MgCs2Br4 (I4/mmm, no. 139) was studied in DFT (r2SCAN), where its a-axis lattice constant equals 5.410 Å, its c-axis length equals 17.74 Å, its density equals 3.900 g/cc, its mean nearest-neighbour distance equals 2.965 Å and its mean shortest distance from Br to any other atom equals 2.690 Å.